When F-43m ZnSe with [Na_Zn] = 1.4×10²¹ cm⁻³ (6.25% of Zn sites) (periodic dopants in the neutral charge state, lattice vectors of the r2SCAN-relaxed undoped host, spin-orbit effects omitted) is calculated with HSE06 on r2SCAN geometries (remark: not checked against measurements), the distance of EF below the VB edge (undoped host, equal number of holes, jellium countercharge) is 0.238 eV. When Be-doped 3C-SiC (F-43m) with 6.25% of the Si sites substituted (3.0×10²¹ cm⁻³) (non-SOC calculation, ordered array of charge-neutral dopants, undoped r2SCAN cell parameters, dopant point group -43m) is calculated with DFT (r2SCAN) (remark: not checked against measurements; another form is close in energy, and other methods may prefer it), the distance of EF below the VB edge (undoped host, equal number of holes, jellium countercharge) is 0.427 eV. When P3̅m1 HfS2 with N at 6.2×10²⁰ cm⁻³ on 2.08% of S sites (bulk layered host at its undoped r2SCAN+rVV10 lattice constants, regularly spaced neutral dopants, without spin-orbit effects) is calculated with TASK on r2SCAN+rVV10 geometries (remark: not checked against measurements), the energy difference between the valence band edge and the Fermi level (Ev − EF) is 0.105 eV and the E_CBM − EF is 2.137 eV. We ran TASK on r2SCAN geometries on ZnSe (F-43m) with Li on 3.12% of the Zn sites (6.9×10²⁰ cm⁻³) (periodic array of neutral dopants, at the undoped r2SCAN lattice, no spin-orbit coupling) (remark: not checked against measurements) and found that its energy difference between the valence band edge and the Fermi level (Ev − EF) is 0.138 eV and its E_CBM − EF is 3.008 eV. When beryllium-doped GaAlAs2 (P-4m2) containing 6.8×10²⁰ cm⁻³ of substitutional Be_Al (6.25% of that sublattice) (ordered-alloy model without spin-orbit coupling, periodic arrangement of neutral dopant atoms, undoped bulk r2SCAN cell dimensions) is calculated with HSE06 on r2SCAN geometries (remark: not checked against measurements), the distance of EF below the VB edge (undoped host, equal number of holes, jellium countercharge) is 0.200 eV. We ran LAK on r2SCAN geometries on AlAs (F-43m) with Zn on 6.25% of the Al sites (1.4×10²¹ cm⁻³) (periodic array of neutral dopants, at the undoped r2SCAN lattice, no spin-orbit coupling) (remark: not checked against measurements) and found that its distance of EF below the VB edge (undoped host, equal number of holes, jellium countercharge) is 0.230 eV. When F-43m SiGe with [Cd_Ge] = 1.5×10²¹ cm⁻³ (6.25% of Ge sites) (ordered-alloy model without spin-orbit coupling, periodic arrangement of neutral dopant atoms, undoped bulk r2SCAN cell dimensions) is calculated with LAK on r2SCAN geometries (remark: not checked against measurements), the distance of EF below the VB edge (undoped host, equal number of holes, jellium countercharge) is 0.655 eV. We ran TASK on r2SCAN+rVV10 geometries on R3m γ-InSe with 2% Cd_In (Cd concentration 3.4×10²⁰ cm⁻³) (3D bulk layered phase, charge-neutral ordered dopants, site bonded to 3 Se and 1 In, upper half of its layer along z, undoped r2SCAN+rVV10 cell, 3m dopant site, no spin-orbit) (remark: not checked against measurements; another form is close in energy, and other methods may prefer it) and found that its distance of EF below the VB edge (undoped host, equal number of holes, jellium countercharge) is 0.248 eV. We ran LAK on r2SCAN+rVV10 geometries on γ-InSe (R3m) with Zn on 3.12% of the In sites (5.3×10²⁰ cm⁻³) (bulk layered crystal, periodic array of neutral dopants, site beside 3 Se and 1 In (in its layer's lower half, along z), at the undoped r2SCAN+rVV10 lattice, site symmetry 3m, no spin-orbit coupling) (remark: not checked against measurements; another form is close in energy, and other methods may prefer it) and found that its valence band maximum minus Fermi energy for the pristine crystal with an equal number of holes in the rigid-band picture is 0.310 eV and its density of states at the Fermi energy for a rigid-band model of the pristine host with equal hole density is 2.9e+21 per eV per cm³. When InSb:Ca (F-43m, N_Ca = 4.5×10²⁰ cm⁻³, 3.12% of In sites) (ordered doping with neutral centers, lattice parameters constrained to undoped r2SCAN+rVV10 values, excluding spin-orbit coupling) is calculated with TASK on r2SCAN geometries (remark: not checked against measurements), the energy difference between the valence band edge and the Fermi level (Ev − EF) is 0.185 eV and the E_CBM − EF is 0.683 eV. We ran DFT (r2SCAN) on InSb:Cd (F-43m, N_Cd = 9.0×10²⁰ cm⁻³, 6.25% of In sites) (ordered doping with neutral centers, lattice parameters constrained to undoped r2SCAN+rVV10 values, excluding spin-orbit coupling) (remark: not checked against measurements) and found that its distance of EF below the VB edge (undoped host, equal number of holes, jellium countercharge) is 0.305 eV. When zinc-doped Si3Ge (P-4m2) containing 7.5×10²⁰ cm⁻³ of substitutional Zn_Si (2.08% of that sublattice) (ordered alloy, neutral dopants (periodic supercell), site neighbored by 2 Si and 2 Ge, pristine r2SCAN lattice, site symmetry mm2, spin-orbit coupling excluded) is calculated with DFT (r2SCAN) (remark: not checked against measurements; another form is close in energy, and other methods may prefer it; the Fermi level is uncertain), the energy difference between the valence band edge and the Fermi level (Ev − EF) is 0.354 eV and the E_CBM − EF is 0.751 eV. When AlAs (F-43m) with C on 3.12% of the As sites (6.8×10²⁰ cm⁻³) (periodic array of neutral dopants, at the undoped r2SCAN lattice, no spin-orbit coupling) is calculated with TASK on r2SCAN geometries (remark: not checked against measurements), the distance of EF below the VB edge (undoped host, equal number of holes, jellium countercharge) is 0.144 eV.